Crystal	Symmetry	Case	Functional	Remark	Result
CrMo	Fd3̄m, No. 227	on the lattice of VMo	hybrid DFT (HSE06)	-	net magnetic moment 0.00 μB per atom
MgAg₂SnS₄	I4̄, No. 82	-	DFT (LDA)	-	volume 22.4 Å³ per atom
CdRhPdZn	F4̄3m, No. 216	-	RPA@r²SCAN	-	formation energy -0.41 eV per atom
BaCaS2	R-3m	-	DFT (r2SCAN)	-	formation energy -2.40 eV per atom
PdNi2Al	P4/mmm	at 5 GPa	v2-sregTM	-	density of states within about 0.2 eV of the Fermi level 0.660 states/eV per atom; mean Fermi velocity 3.084 10⁵ m/s; spin polarisation near the Fermi level -61.37 %; largest spin moment on one atom 0.377 μB
Sr₂FeAuO₆	R3̄, No. 148	-	MVS	not the ground state	net magnetic moment 0.44 μB per atom
Rh₂PdAl₃	P4/mmm, No. 123	-	PET-OMAD-S (machine-learned potential)	-	lowest optical phonon at the zone centre (negative if imaginary) 95.94 cm⁻¹
TaNbCTe2	C2/m	-	r²SCAN+D3(BJ)	-	volume 20.0 Å³ per atom
SnPbGeSi	I2₁2₁2₁, No. 24	-	DFT (r2SCAN)	-	volume 29.0 Å³ per atom
Sc₂ZnSnO₆	R3, No. 146	-2% uniaxial strain along [0001]	DD-r²SCANH	-	calculated smallest direct gap 5.908 eV
NbMoSeTe₃	P3m1, No. 156	-	optB88-vdW	doubtful: a missing or small moment may come from starting with too little spin, or none	net magnetic moment 0.01 μB per atom
YAlSe₃	P3m1, No. 156	-	PBEsol on HSE06 bands + SOC	-	electron mobility at 300 K (mean over directions) 233.2 cm²/(V s); electron mobility at 300 K (in the basal plane) 266.8 cm²/(V s); electron mobility at 300 K (along c) 166.0 cm²/(V s); hole mobility at 300 K (mean over directions) 28.45 cm²/(V s); hole mobility at 300 K (in the basal plane) 41.11 cm²/(V s); hole mobility at 300 K (along c) 3.145 cm²/(V s)
CeFeGe₃	I4mm, No. 107	at 2.5 GPa	PET-OMat-S (machine-learned potential)	-	volume 17.9 Å³ per atom
InAsS	P2₁/m, No. 11	+0.8% uniaxial strain along [100]	BEEF-vdW	-	calculated band gap 0.00 eV
MnIr₃	P4/mmm, No. 123	+1.5% biaxial strain in the (110) plane	DFT-PBEsol	not the ground state	volume 13.7 Å³ per atom
Rb₂TlNO₄	Imm2, No. 44	-	DFT-PBEsol	-	volume 17.3 Å³ per atom
AlB₂N₃	I4̄m2, No. 119	at 3 GPa	HSE06+BSE	-	binding energy of the lowest direct exciton 0.387 eV; energy of the lowest bright exciton 4.577 eV; refractive index at 589 nm with excitons 2.217
Ga₂SbBi	I4̄2d, No. 122	-	DFT (r2SCAN)	without LO-TO splitting	highest zone-center phonon frequency 213 cm⁻¹
TeSO₆	R3̄, No. 148	-	hybrid DFT (HSE06)	-	calculated smallest direct gap 3.132 eV
ordered TiTaSe₀.₇₅S₀.₂₅	I4mm, No. 107	-	DFT (LDA)	doubtful: it includes the strain energy of another functional's geometry	energy of mixing from TiTaSe and TiTaS in the P4/nmm structure 3.382 meV/atom
LaPdCuZn	R3m, No. 160	-	DFT (r2SCAN)	-	volume 20.0 Å³ per atom
ordered Hg₀.₅Cd₀.₅Se₀.₇₅Te₀.₂₅	Pm, No. 6	+0.75% biaxial strain in the (100) plane	hybrid DFT (HSE06)	-	calculated band gap 0.31 eV
ordered Sc₀.₂₅In₀.₂₅Al₀.₅N	P4̄m2, No. 115	at 5 GPa	DFT-PBEsol	-	lowest optical phonon at the zone centre (negative if imaginary) 114.4 cm⁻¹
ordered Ga₀.₄Al₀.₆As	R3m, No. 160	at 4 GPa	DFT-PBEsol	-	calculated smallest direct gap 1.362 eV